Simulation summary

SnTaVS6 (space group Cm, no. 8) was studied in rev-vdW-DF2, where its net magnetic moment μ equals 0.1 Bohr magnetons per atom. Within DFT-PBEsol, Sr2IrBiO6 (space group P-1, no. 2) (remark: not the ground state) is found to have a net magnetic moment μ of 0.1 Bohr magnetons per atom. The (100) surface of Sc4Ru3Co (space group I4/mmm) (6.7 Å film) was studied in HSE03, where its net magnetic moment μ equals 0.3 Bohr magnetons per atom. Within r2SCAN+rVV10, Fe2Co3PtNi2 (space group Cmmm, no. 65) is found to have a net magnetic moment μ of 1.7 Bohr magnetons per atom. Y2CoNi3Si4 (space group P-4m2, no. 115) was studied in optPBE-vdW, where its net magnetic moment μ equals 0.1 Bohr magnetons per atom. Within DFT-HSE06, the (001) face of Ca2FeN2 (space group C2/m, no. 12) (5.6 Å slab) (remark: not the ground state) is found to have a net magnetic moment μ of 0.5 Bohr magnetons per atom. The (11-20) face of La2NiCuO6 (space group R-3, no. 148) (5.4 Å slab) was studied in DFT-PBEsol, where its net magnetic moment μ equals 0.1 Bohr magnetons per atom. The (11-20) face of SrNi2F6 (space group P-31m, no. 162) (7.8 Å slab) was studied in DFT-r2SCAN, where its net magnetic moment μ equals 0.4 Bohr magnetons per atom.